Simulation summary

formula, system, method, remark, total electron-impact ionization cross section at 10 eV [Å²], total electron-impact ionization cross section at 12 eV [Å²], total electron-impact ionization cross section at 15 eV [Å²], total electron-impact ionization cross section at 20 eV [Å²], total electron-impact ionization cross section at 30 eV [Å²], total electron-impact ionization cross section at 50 eV [Å²]
gaseous Cu(thd)2, "name: bis(2,2,6,6-tetramethyl-3,5-heptanedionato)copper", binary-encounter-Bethe (BEB) theory on Hartree-Fock orbitals with an ωB97M-V threshold, not checked against measurements, 0.518, 1.38, 5.20, 17.1, 36.2, 53.8
gaseous InH2(NHtBu), name: (tert-butylamido)dihydridoindium, binary-encounter-Bethe (BEB) theory on G0W0 levels//ωB97X-D3(BJ), not checked against measurements, 0.260, 0.927, 3.04, 7.46, 13.6, 18.7
gaseous MgH(OiPr), name: hydrido(isopropoxo)magnesium, binary-encounter-Bethe (BEB) theory on G0W0 levels//ωB97X-D3(BJ), not checked against measurements, 0.0653, 0.735, 2.44, 5.78, 10.2, 13.6
gaseous AlHF, name: fluorohydridoaluminium, binary-encounter-Bethe (BEB) theory on G0W0 levels//ωB97X-D3(BJ), not checked against measurements, 0.172, 0.441, 0.928, 2.01, 3.40, 4.41
gaseous SiCl3(NEt2), name: trichloro(diethylamino)silane, binary-encounter-Bethe (BEB) theory on G0W0 levels//ωB97X-D3(BJ), not checked against measurements, 0.0972, 0.421, 3.04, 9.26, 18.1, 25.2
gaseous Co(CO)(NO)(PF3), name: carbonyl(nitrosyl)(trifluorophosphine)cobalt, binary-encounter-Bethe (BEB) theory on G0W0 levels//ωB97X-D3(BJ), not checked against measurements; spin-contaminated, 0.291, 0.840, 1.66, 3.83, 8.46, 13.3
gaseous TaCl4(NEt2), name: tetrachloro(diethylamido)tantalum, binary-encounter-Bethe (BEB) theory on G0W0 levels//ωB97X-D3(BJ), not checked against measurements, 0.00709, 0.739, 4.44, 12.1, 22.5, 30.6
gaseous GaCp3, name: tris(cyclopentadienyl)gallium, binary-encounter-Bethe (BEB) theory on G0W0 levels//ωB97X-D3(BJ), not checked against measurements, 1.52, 3.73, 8.36, 16.9, 29.1, 38.7
gaseous MoOFCl, name: chlorofluorooxomolybdenum, binary-encounter-Bethe (BEB) theory on G0W0 levels//ωB97X-D3(BJ), not checked against measurements, 0.0112, 0.203, 1.12, 3.41, 6.62, 9.45
gaseous ZrI4, name: zirconium tetraiodide, binary-encounter-Bethe (BEB) theory on G0W0 levels//ωB97X-D3(BJ), not checked against measurements, 0.155, 2.81, 8.50, 15.3, 22.8, 26.5